Q: What does r²SCAN give for Pb4SnSe2Te3 in Imm2?
A: The calculated width of the largest electronic gap close to E$_{F}$ is 0.592 eV and the calculated energy of the lowest unoccupied state relative to the highest occupied state is 0.592 eV.

Task: estimate the HSE06 result for a (110)-oriented surface of HfTiCu in P4/nmm, no. 129 (film 6.5 angstroms in thickness).
Answer: WF 4.0 eV

Q: What does PBEsol give for substitutional Te on the S site (next to 2 S) in KTlS$_{3}$ in Cc, no. 9 (1-in-18 replacement)?
A: The energy of substitution is 0.1 eV.

Q: What does r²SCAN give for the neutral Mn vacancy in CrMn$_{2}$C in Cmcm, no. 63 (vs. pure elements, 24 atoms/cell)?
A: The energy of formation is 1.5 eV.

Q: What does HSEsol give for substitutional Pt on the Pd site in PdNi$_{4}$AlP in P4/mmm, no. 123 (1-in-4 replacement)?
A: The mean density of states in a window of roughly ±0.4 eV centred on E$_{F}$ is 0.135 states/eV per atom.

Q: What does PBEsol give for TiVO$_{4}$ in Pmma, no. 51?
A: The mean density of states in a window of roughly ±0.4 eV centred on E$_{F}$ is 0.410 states/eV per atom, the spin polarization near the Fermi level is 81.20 % and the maximum spin magnetic moment on a single atom is 0.820 μB.

Task: estimate the HSE06 result for a (100) film of Zr2Ge (about 10 Å thick).
Answer: calculated VBM–CBM gap 0.0 eV

Task: estimate the LAK result for a (010)-oriented surface of Sn$_{6}$S$_{2}$SeTe$_{3}$ in C2/m, no. 12 (film 12.9 angstroms in thickness).
Answer: ionisation energy 4.4 eV

Task: estimate the r²SCAN result for BaFeNiP$_{2}$ in Imm2, no. 44.
Answer: mean density of states in a window of roughly ±0.4 eV centred on E$_{F}$ 0.517 states/eV per atom and maximum spin magnetic moment on a single atom 2.361 μB

Q: What does MACE-MPA-0 (machine-learned potential) give for Y2CuGa in P4/mmm?
A: The heat of formation is -0.4 eV per atom.

Task: estimate the optB88-vdW result for ZrSnPtS$_{6}$ in Cm, no. 8.
Answer: electron effective mass 1.04 mₑ

Q: What does HSE06 give for neutral Zn on the Ga site (4-fold site) in ZnGa$_{5}$O$_{8}$ in I$\bar{4}$m2, no. 119 (vs. pure elements, 28 atoms/cell) (remark: doubtful: it includes the strain energy of another functional's geometry)?
A: The energy of formation is -1.9 eV.

Task: estimate the HSE06 result for BaH$_{4}$O$_{2}$Br$_{2}$ in C2/c, no. 15.
Answer: volume per atom 16 Å³/atom

Task: estimate the optB88-vdW result for Al substituting for Ge in BaSrPtGe in R3m (1 in 7).
Answer: energy of substitution 0.0 eV

Task: estimate the r²SCAN result for the neutral Ca vacancy (5-fold site) in BaCa$_{3}$Pd in I4mm, no. 107 (vs. pure elements, 25 atoms/cell).
Answer: energy of formation 0.9 eV

Q: What does AM05 give for substitutional Sb on the Si site in andalusite (Al$_{2}$SiO$_{5}$) (1-in-4 replacement) (remark: doubtful: differences from other cells or methods may come from unequal k-meshes, smearings or other settings)?
A: The maximum spin magnetic moment on a single atom is 0.211 μB.

Task: estimate the PBEsol+SOC result for Mg$_{2}$MnSe$_{3}$ in Imm2, no. 44 (remark: not the ground state).
Answer: net magnetization 0.8 μB per atom

Task: estimate the PBEsol result for the neutral B interstitial in Mg$_{2}$YAg in Cmcm, no. 63 (supercell of 32 atoms).
Answer: mean density of states in a window of roughly ±0.4 eV centred on E$_{F}$ 0.609 states/eV per atom

Q: What does GAM give for scandium orthoarsenate (ScAsO$_{4}$) in Cmcm, no. 63?
A: The electron effective mass is 0.84 mₑ.

Task: estimate the r2SCAN+D3(BJ) result for the (110) surface of V5Al4 in I4/mmm (6.1 Å film) (remark: doubtful: it includes the strain energy of another functional's geometry).
Answer: surface energy σ 2.2 J/m^2

Q: What does r²SCAN give for TiPt9Pd2 in P4/mmm?
A: The lattice parameter a is 3.921 angstrom and the c-axis length is 11.80 angstrom.

Task: estimate the HISS result for a (001)-oriented surface of Cr$_{2}$Rh$_{3}$ in I4/mmm, no. 139 (film 9.1 angstroms in thickness).
Answer: mean density of states in a window of roughly ±0.2 eV centred on E$_{F}$ 0.538 states/eV per atom

Task: estimate the AM05 result for Ni$_{2}$Se$_{3}$ in R$\bar{3}$c, no. 167.
Answer: calculated VBM–CBM gap 0.0 eV

Q: What does r²SCAN give for neutral La on the Sr site in Sr$_{2}$Ca$_{3}$LaTe$_{6}$ in C2/m, no. 12 (supercell of 36 atoms)?
A: The average displacement of first-nearest-neighbor atoms away from the defect site is -0.027 angstrom and the maximum host-atom displacement is 0.079 angstrom.